Computed values

We ran HSE06 on CeSCl (P21/c) and found that its calculated band gap is 3.41 eV.